Calculated properties

When monoclinic ScGa2MoO6 (space group C2/c) is calculated with r²SCAN+U, the average self-force constant of Sc is 258 N/m, the average self-force constant of Ga is 358 N/m, the average self-force constant of Mo is 357 N/m and the average self-force constant of O is 236 N/m.